Calculated properties

At the HSE06 on r²SCAN geometries level, the 24 Ga atoms in a-InGaZnO4 model prepared by cooling at 3 K/ps (sample 3, generated by quenching, no defect introduced) (remark: such values missed their lab check; a learned potential made the glass) shows an absolute gallium-71 quadrupolar coupling C_Q averaged over all gallium atoms of 15.4 MHz, a magnitude of the ⁷¹Ga quadrupole coupling constant C_Q averaged over the 15 atoms with 4 O nearest neighbors of 15.8 MHz and a magnitude of the ⁷¹Ga quadrupole coupling constant C_Q averaged over the 9 atoms with 5 O nearest neighbors of 14.8 MHz.
According to CCSD(T)//ωB97X-D3(BJ), the gas-phase dissociative ionization e⁻ + BuPO3H2 → CH3CH2CH2CH2PO2OH⁺ (rearranged) + H + 2 e⁻ (parent molecule: butylphosphonic acid) (remark: not checked against measurements) has a thermochemical threshold at 0 K of 12.26 eV.
At the r²SCAN+rVV10//rev-vdW-DF2 level, AlH3(N(CH3)3) adsorbed on Al/Ir-terminated IrAl(110) (remark: the same calculation in rev-vdW-DF2 missed its lab check) shows an adsorption energy (negative values indicate binding) of -4.23 eV and a formation energy referenced to solid Al and gas-phase CH4, NH3 and H2 of -1.30 eV.
According to r²SCAN+rVV10, the band of the umbrella of CH3 bonded to Si (3 modes per cell) at the reacting site after the step O-H* + SiMe3(NMe2) → O-SiMe3* + HNMe2 on dried non-crystalline SiO2 with strained, surface-exposed Si and an areal density of 1.4 free OH per nm² (simulation cell of 1.5 nm²) (remark: such values missed their lab check in r2SCAN+rVV10; one small patch, and a learned potential made the glass; the product may have lower forms) has a lower end of the band's harmonic frequency range of 1262 cm-1 and a maximum harmonic wavenumber among the band's modes of 1275 cm-1.
At the DFT-PBEsol level, Re at the Σ5 (210)/[001] symmetric tilt GB in body-centred cubic Mo (Γ = 1/0.89 atoms/nm²) (remark: only its sign in r2SCAN was checked against measurements) shows a Rice-Wang change in work of separation per solute atom, solute at its most stable site on either fracture surface (negative if embrittling) of 0.19 eV.
At the ωB97M-V without VV10//ωB97X-D3(BJ) level, gaseous SiH3(SMe) (name: (methanethiolato)silane) shows a net dipole moment of 1.37 D.
According to ωB97M-V//ωB97X-D3(BJ), gaseous Mo(MeCp)(CO)⁺ (cation of: carbonyl(methylcyclopentadienyl)molybdenum) has a spin multiplicity of the ground state of 3.
At the DD-PBE0 on HSE06 geometries level, the C_{O}–N_{O} complex in monoclinic hafnia (#14) (charge 0, spin 1/2, on the O site with 4 Hf at a mean 2.20 Å and the O site with 3 Hf at a mean 2.08 Å, about C1 symmetry, nucleus: Hf with 5 O at 2.02 to 2.40 Å, 1 N at 2.09 Å and 1 C at 2.17 Å, 2.17 Å from the atom with the most spin) (remark: this charge is never the stable one) shows a Voronoi atomic spin population ρ of 0.006 electrons.
According to TASK on r²SCAN geometries, SnO2:F (P42/mnm, 1.04% of O sites, [F] = 5.7×10²⁰ cm⁻³) (periodically repeated neutral dopants, lattice constants fixed at the undoped r2SCAN values, no SOC) (remark: the same calculation in HSE06 missed its lab check) has a Fermi energy EF above the valence-band maximum (VBM) of 3.430 eV, an increase in the optical gap ΔEg,opt of 0.906 eV, an electron Drude effective mass of 0.359 m₀ and an ωp (unscreened) of 1.49 eV.
At the DD-r²SCAN level, Nb_{i} in diamond cubic silicon (overall spin moment 1 μB when the defect charge is 0, 0 μB when it is -1) shows an E(0/-1) - E_VBM of 0.91 eV and an E_CBM - E(0/-1) of 0.23 eV. In the lab, Si (Fd-3m) shows a defect level below the conduction band of 0.28 eV (single crystal, for Nb, acceptor, interstitial, DLTS).
At the r²SCAN with HSE06 band edges level, Pd on Si's site in α-Si3N4 (P31c) (on the 6c site with 4 N neighbours at a mean 1.74 Å) (remark: less sure for a partly filled d or f shell; the host's gap may be too narrow) shows an E(+1/0) - E_VBM of 1.18 eV, an E_CBM - E(+1/0) of 4.96 eV, an E(0/-1) - E_VBM of 2.22 eV, an E_CBM - E(0/-1) of 3.91 eV, an E(-1/-2) - E_VBM of 3.48 eV and an E_CBM - E(-1/-2) of 2.65 eV.
According to rev-vdW-DF2//r²SCAN+rVV10, the reaction [C5H4N]* + Mo(PhEt)2 → [C5H4N]Mo(PhEt)* + PhEt (Mo(PhEt)2 = bis(ethylbenzene)molybdenum) at a full inhibitor layer of pyridine (bound by pyridine → C5H4N* + ½ H2; 4.7 per nm²), less one molecule per cell, on bare (110) face of tungsten (supercell area of 1.48 nm²) (remark: not checked against measurements; a spectator ligand has slipped on or left its metal; a structure isn't fully relaxed) has an energy of the adsorbed products relative to the separated reactants of -1.98 eV and a ΔEr for non-interacting reactants going to non-interacting products of -1.42 eV.
At the r²SCAN-D4//ωB97X-D3(BJ) level, the gas-phase dissociative ionization e⁻ + Hdmae → NMe2 + CH2CH2OH⁺ (rearranged) + 2 e⁻ (parent molecule: 2-dimethylaminoethanol) shows a thermochemical threshold at 0 K of 9.46 eV.
According to ωB97M-V/C-PCM//B3LYP-D4, the aqueous cleavage of the Si-O bond of Si(CH3)3-OSi(OH)3 (a cluster model of a silylated oxide or low-k film) by NH2OH (by its O) (3 further explicit waters, etchant at 1 mol/L, direct path with no adduct) (remark: this method missed its lab check; the change with temperature is unreliable; a lower path may exist) has a log₁₀(k_TST/s⁻¹) per bond (80 °C, [etchant] = 1 M) of -10.1.
According to RPBE//rev-vdW-DF2, atomic nitrogen on the Ru/Si-terminated (110) face of CsCl-structured RuSi (A = 0.97 nm²) (remark: not checked against measurements) has a mean formation energy per adsorbate at 1.0 per nm², against N2(g) of 0.44 eV.
At the scalar-relativistic ωB97M-V level, a two-atom system of uncharged Ba and W in free space (head-on impact, CM-frame energies, lowest electronic state obtained) (remark: not checked against measurements; lacks spin-orbit coupling, which matters here) shows a classical turning point at 1 eV of 2.160 Å, a classical turning point at 3 eV of 1.992 Å, a classical turning point at 10 eV of 1.777 Å, a classical turning point at 30 eV of 1.549 Å and a classical turning point at 100 eV of 1.270 Å.
At the optB88-vdW//r²SCAN+rVV10 level, the reaction AlMe2(OiPr) → AlMe(OiPr)* + Me* (AlMe2(OiPr) = isopropoxodimethylaluminium) on Cu2O(100) slab with 5.6 bridge-bonded OH per nm² (native Cu oxide model) (supercell area of 1.43 nm²) (remark: not checked against measurements) shows a reaction energy from the separated reactants to the adsorbed products, with the surface annealed of -1.52 eV.
At the DFT-HSE06 level, Si_{Hf} in hafnon (hafnium silicate) (charge +1, spin 1/2, about C1 symmetry, nucleus: Si with 4 O at 1.57 to 1.67 Å, 1.67 Å from the atom with the most spin) (remark: a lower, rearranged state exists; the isotropic part lacks core polarization) shows a ²⁹Si a_iso of 28.7 MHz and an anisotropic part b of the silicon-29 hyperfine interaction (where A∥ = a + 2b) of -0.85 MHz.
According to scalar-relativistic MP2, an isolated pair of neutral Au and Pb atoms (lowest electronic state found, relative to the separate atoms) (remark: not checked against measurements; lacks spin-orbit coupling, which matters here) has an interatomic potential at 2 Å of 1.551 eV, an interatomic potential at 2.2 Å of -1.537 eV and an interatomic potential at 2.4 Å of -2.566 eV.
At the rev-vdW-DF2 level, the reaction Zr(N(CH3)2)* + H* → Zr* + HN(CH3)2* on Si-terminated ZrSi2(021) (axes c < a < b) (remark: this method puts whole depositions too far uphill) shows a ΔEr (each adsorbed species calculated separately) of 0.98 eV.
According to DFT-r2SCAN, a Ga atom (bonded to 4 O; 3.93 Å from the defect) at an O vacancy holding one H (charge +1; as H on metal; the missing O was bonded to 2 Ga and 1 Zn; nearest metals Ga at 1.7 Å, Zn at 1.8 Å, Ga at 3.0 Å, Zn at 3.5 Å and Zn at 3.5 Å) in gallium zinc oxide (amorphous, 1 Ga per 5 Zn) (remark: such values missed their lab check; a learned potential made the glass; includes a lasting rearrangement of the glass) has a ⁷¹Ga quadrupolar coupling constant C_Q of 17.5 MHz and an electric field gradient asymmetry parameter of 0.79.
At the r²SCAN with HSE06 band edges level, C_{i} in alpha-tellurium dioxide (#92) (best-case growth conditions for incorporation, μ_C = -0.92 eV with the elemental standard state as zero) (remark: a lower state may be missing; not checked against measurements) shows a defect formation energy at mid-gap of 3.03 eV.
According to harmonic transition-state theory on optB88-vdW//rev-vdW-DF2, the surface reaction CH3C(CH2)OH_ads → CH3C(CH)OH_ads + H_ads on single-crystal Rh(211) (remark: the same calculation in rev-vdW-DF2 missed its lab check on barriers) has a decadic logarithm of the forward rate coefficient in s⁻¹ at 200 °C of 9.1, a decadic logarithm of the forward rate coefficient in s⁻¹ at 300 °C of 9.8, a decadic logarithm of the forward rate coefficient in s⁻¹ at 400 °C of 10.4, a log10 kb (s⁻¹ per site, unit coverages) at 300 °C of 8.2 and a log10 γ at 300 °C, γ = reaction probability per gas-surface collision of 0.0.
At the transition-state theory on r²SCAN+rVV10 with rev-vdW-DF2's prefactor level, a lone hydrogen adatom on otherwise adsorbate-free β-Mo2N(001) (remark: this method missed its lab check on barriers; the slab's magnetism may be an artefact) shows a site-to-site jump frequency per path along the easiest direction at 25 °C of 3.6e+08 s⁻¹, a site-to-site jump frequency per path along the easiest direction at 100 °C of 3.2e+09 s⁻¹, a site-to-site jump frequency per path along the easiest direction at 250 °C of 3.9e+10 s⁻¹ and a site-to-site jump frequency per path along the easiest direction at 400 °C of 1.6e+11 s⁻¹.
At the PBE0-D3(BJ) level, gaseous Ti(OMe)4 shows a magnitude of the dipole moment of 0.08 D, a HOMO energy, E_HOMO of -7.65 eV, a calculated E_gap (HOMO-LUMO) of 7.07 eV, a zero-point vibrational energy (ZPVE) of 436.7 kJ mol⁻¹, a standard molar entropy S°_m(298 K) of 522 J/(mol K) and a harmonic frequency of the mode with the highest IR intensity of 1192 cm-1.
According to DFT-r2SCAN, one impact of a neutral 6.8 eV Xe atom on bare Pt(111) (incident at 30° from the normal, on a line that passes 1.27 Å from Pt at the top and 1.59 Å from Pt at the top, slab at 0 K, at the moment of the greatest force on the projectile) (remark: not checked against measurements; one trajectory, not a mean) has a potential energy relative to the slab at rest and the projectile at infinity of 3.49 eV.
At the transition-state theory on r²SCAN+rVV10 level, benzaldehyde adsorbed on amorphous Al2O3 with 7.2×10¹⁴ OH/cm² (supercell area of 1.11 nm²) (remark: not checked against measurements; one patch of a glass that a learned potential made; the slab has a lower form) shows an activation energy for molecular desorption from the Arrhenius equation at 250 °C of 1.09 eV, a log10 of the pre-exponential factor for molecular desorption in s⁻¹ at 250 °C of 17.9, a common logarithm of k_des in s⁻¹ for the molecularly adsorbed species leaving intact at 150 °C of 4.8, a common logarithm of k_des in s⁻¹ for the molecularly adsorbed species leaving intact at 250 °C of 7.3, a common logarithm of k_des in s⁻¹ for the molecularly adsorbed species leaving intact at 350 °C of 9.0 and a common logarithm of k_des in s⁻¹ for the molecularly adsorbed species leaving intact at 450 °C of 10.2.
According to optB86b-vdW, an R-type H-MoTe2 homobilayer undergoing interlayer translation from AbA BcB to AbA CaC registry (biaxially strained by -4%, stacking written from the bottom layer up, anion sites capitalized) (remark: not checked against measurements; sensitive to the choice of valence shells) has a binding energy between the layers of 25.31 meV/Å², an energy barrier to lateral sliding of the layers of 17.58 meV per unit cell, a sliding barrier per area ΔE/A of 1.779 meV/Å² and an interlayer shear strength of 461 MPa.
At the r²SCAN+rVV10 level, Ag5 cluster on Al(111) (most stable configuration found, no reaction with the surface) (remark: this method missed its lab check) shows an Eb = [n E_adatom/slab − E_cluster/slab − (n − 1) E_slab]/n of 0.36 eV, a ΔE for detaching one adatom to infinite separation on the surface of 0.57 eV, an energy per metal atom referenced to the bulk phase of the metal of 0.42 eV, a cohesive energy per atom of the adsorbed cluster, including its bonding to the surface, vs. free atoms (positive = bound) of 2.75 eV and a fragmentation energy, N → 3 + 2 atoms, both fragments adsorbed of 0.67 eV.
At the r²SCAN+SOC + Boltzmann transport with a constant mean free path level, GaPt (#198) (r2SCAN-relaxed structure) (remark: the same calculation in r2SCAN missed its lab check) shows an apparent carrier density 1/(e·abs(⟨RH⟩)) at 295 K of 0.505 ×10²² cm⁻³ and a μH(295 K) per nm of mean free path of 4.21 cm²/(V s).
According to DFT-HSE06, one F atom replacing one O atom in amorphous In-Ga-Zn oxide (In:Ga:Zn atomic ratio 2:3:1) (fourfold-coordinated O site, originally 1.91 Å from Ga, 1.95 and 1.98 Å from two Zn, 2.20 Å from In, Fermi level at the bottom of the conduction band, ½F2 and ½O2 as references) (remark: a learned potential made the glass; not checked against measurements; one site in one model; the ion has left its site, so it's more like an interstitial near a neutral vacancy) has a defect formation energy E^f[X^q] for q = -1 of 0.57 eV.
According to PBE0-D3(BJ), the gas-phase reaction TaCl4(dmp) → TaCl4 + dmp (dmp: 3-dimethylaminopropyl) (remark: not checked against measurements) has an enthalpy of bond dissociation at 298 K of 293.8 kJ mol⁻¹ and a ΔS of reaction at T = 298 K and p = 1 bar of 238 J/(mol K).